Within DFT-PBEsol, monoclinic NbAsP (Cm) is found to have a volume of 16.7 A^3/atom.